DFT results

compound	space group	case	method	remark	result
4H-SiC	P63mc	pair made of a substitutional vanadium impurity at the Si site and the C self-interstitial, 4H polytype, charge +2, spin 1/2, on the quasi-cubic site of Si, about Cs symmetry, nucleus: V with 5 C at 1.78 to 2.13 Å and 3 Si at 2.47 to 2.56 Å, part of the defect and with the most spin	r2SCAN on HSE06 geometries	transition-metal guests' couplings missed their lab check; the orbital term is left out, and may be large	dipolar ⁵¹V hyperfine coupling T (A∥ = a_iso + 2T) -30.4 MHz
amorphous InGaO_x (In/Ga = 1/2)	-	Ga atom (bonded to 5 O; 3.30 Å from the defect) at an O vacancy (charge +2; the missing O was bonded to 3 Ga; nearest metals Ga at 2.1 Å, Ga at 2.4 Å, Ga at 2.5 Å, In at 3.2 Å and Ga at 3.3 Å)	r²SCAN	not checked against measurements; a learned potential made the glass; without the cell's charged background, about 0.2 eV higher per unit of positive charge; with the core hole its sign may differ	Ga 1s binding energy shift without final-state effects, relative to the Ga average in the defect-free film -0.19 eV; initial-state Ga 1s core-level binding energy shift relative to the same atom in the defect-free structure 0.08 eV
the transition state in the aqueous cleavage of the Si-Si bond of SiH2(SiH3)-SiH3 (a cluster model of silicon) by water	-	1 further explicit water, in pure water, direct path with no adduct; at this point: Si-O forms, Si-Si breaks and H transfer	ωB97M-V/SMD//B3LYP-D4	-	Wiberg bond index of the Si–Si bond to the leaving group 0.30; IAO atomic charge at the Si centre 0.70 e; charge of the departing Si atom in the intrinsic atomic orbital basis -0.16 e; WBI of the forming Si–O bond 0.54
wurtzite GaN	P63mc	Mg on Ga's site next to a vacancy of N, net spin 1 μB at charge +1 and 0 μB at charge 0	r²SCAN	one charge is never the lowest (negative U); this method missed its lab check	(+/0) CTL above the VBM 0.25 eV; (+/0) CTL below the CBM 2.12 eV
amorphous indium gallium zinc oxide with an atomic ratio of In:Ga:Zn = 2:1:2	-	O atom (bonded to 3 In and 1 Zn; 2.97 Å from the defect) at interstitial H (charge -1; as a hydroxyl; nearest metals In at 2.7 Å, Zn at 2.7 Å, Zn at 2.7 Å, Ga at 2.9 Å and Zn at 3.0 Å)	r²SCAN	such values missed their lab check; a learned potential made the glass; metals trap two of the electrons, and in HSE06 such forms are almost never as stable as charge +1; includes a lasting rearrangement of the glass	NQCC C_Q for ¹⁷O 4.32 MHz; ηQ 0.34
parallel MoSi2N4 bilayer with the top layer displaced halfway from AbBcBbA BcCaCcB to AbBcBbA CaAbAaC registry	-	at 1 GPa vertical pressure, sites listed from the bottom up, capitals for anions	LDA	not checked against measurements	energy (enthalpy) relative to AbBcBbA BcCaCcB stacking 14.04 meV per unit cell; interlayer distance between facing atomic planes 2.971 angstrom
cyclo[C(CH3)(O)CHCHCHCH] adsorbed on Rh(100)	-	-	rev-vdW-DF2	this method missed its lab check	formation energy E_f with respect to gaseous CH4, H2O and H2 4.55 eV
amorphous indium gallium zinc oxide with an atomic ratio of In:Ga:Zn = 3:1:1	-	Ga atom (bonded to 5 O; to 4 O without the defect; 2.74 Å from the defect) at interstitial H (charge -1; as a hydroxyl; nearest metals Ga at 2.5 Å, In at 2.7 Å, Ga at 2.7 Å, In at 2.9 Å and Ga at 3.1 Å)	r²SCAN	not checked against measurements; a learned potential made the glass; it may ionize in a larger cell; metals trap two of the electrons, and in HSE06 such forms are almost never as stable as charge +1; includes a lasting rearrangement of the glass; without the cell's charged background, about 0.2 eV higher per unit of positive charge; with the core hole its sign may differ	Ga 1s binding energy shift without final-state effects, relative to the Ga average in the defect-free film 0.15 eV; initial-state Ga 1s core-level binding energy shift relative to the same atom in the defect-free structure -0.42 eV
GaAs	-	N interstitial defect (N_i), charge -1, Cs symmetry, local vibrational mode: the 2nd highest of 3	r²SCAN	-	proportion of the vibrational mode's kinetic energy localised on the nitrogen of the defect 0.88; normalized kinetic energy distribution (KED) weight in the mode for a neighboring As atom 1.84 Å away from the defect's N 0.07; kinetic energy distribution (KED) fraction for one gallium atom 1.90 Å from the defect's nitrogen 0.04; tilt of the defect N atom's oscillation direction away from ⟨111⟩ 27 degrees
ZrO2:Er (Pca2₁, 6.25% cation-site substitution, 1.56% of O sites vacant for charge balance)	-	(111) thin film, in-plane biaxial strain 0%, one Zr30Er2O63 quasirandom supercell, homogeneous ferroelectric switching along the polar/spacer layer-exchange path	HSE06 on r2SCAN+rVV10 geometries	4f levels left out	calculated band gap Eg (at the transition state) 5.14 eV
alpha-quartz GeO2	P3121	N–Y defect pair (N_O–Y_Ge), charge state 0, total spin 1, approximate point group C1	HSE06	-	net unpaired spin on all germanium atoms combined 0.01 electrons; net unpaired spin on all nitrogen atoms combined 1.87 electrons; net unpaired spin on all oxygen atoms combined 0.13 electrons; net unpaired spin on all yttrium atoms combined 0.00 electrons
2L MgI2 (parallel, AbC AbC)	-	site order: bottom to top, uppercase = anion	LDA	not checked against measurements	VBM relative to the vacuum level above -6.440 eV; EC − E_vac,top -2.983 eV